1. LuFe₂Si₂ [No. 139]: DFT-PBEsol crystal density 8.13 g/cm³, total DOS at the Fermi energy 0.87 per eV per atom
2. NaBaC₈ [No. 47]: r²SCAN+rVV10 crystal density 3.72 g/cm³, cohesive energy Ec 6.51 eV per atom, total DOS at the Fermi energy 0.271 per eV per atom
3. Mg₂Ga₂Se₂S₃ [No. 164]: r²SCAN+rVV10 crystal density 3.83 g/cm³, cohesive energy Ec 3.89 eV per atom
4. MoGeSi [No. 129]: DFT-r2SCAN crystal density 7.66 g/cm³, cohesive energy Ec 4.99 eV per atom, total DOS at the Fermi energy 0.076 per eV per atom
5. ThAl₂Ge₂ [No. 164]: DFT-r2SCAN crystal density 6.58 g/cm³, signed distance to the hull of all other phases (positive above) 13 meV/atom, cohesive energy Ec 4.57 eV per atom, total DOS at the Fermi energy 0.44 per eV per atom
6. KCu₄As₂ [No. 166]: DFT-r2SCAN crystal density 5.90 g/cm³, signed distance to the hull of all other phases (positive above) -16 meV/atom, cohesive energy Ec 3.39 eV per atom, total DOS at the Fermi energy 0.28 per eV per atom
7. Ba3N4 [C2]: r²SCAN+rVV10 crystal density 4.51 g/cm³, cohesive energy Ec 4.36 eV per atom, total DOS at the Fermi energy 0.60 per eV per atom
8. Li₅S₂Cl [No. 160]: DFT-r2SCAN crystal density 1.66 g/cm³, signed distance to the hull of all other phases (positive above) 42 meV/atom, cohesive energy Ec 3.49 eV per atom
9. Ca₃Ti₂ON₄ [No. 71]: r²SCAN+rVV10 crystal density 3.51 g/cm³, signed distance to the hull of all other phases (positive above) 36 meV/atom, cohesive energy Ec 5.83 eV per atom
10. LaMgNSe [No. 156]: DFT-r2SCAN crystal density 4.87 g/cm³, signed distance to the hull of all other phases (positive above) 70 meV/atom, cohesive energy Ec 4.85 eV per atom
11. ScZr₂In [No. 123]: DFT-r2SCAN crystal density 6.35 g/cm³, signed distance to the hull of all other phases (positive above) 39 meV/atom, cohesive energy Ec 4.74 eV per atom, total DOS at the Fermi energy 0.90 per eV per atom
12. Sr₃Rh(CN)₃ [No. 176]: DFT-r2SCAN crystal density 3.97 g/cm³, signed distance to the hull of all other phases (positive above) -46 meV/atom, cohesive energy Ec 5.54 eV per atom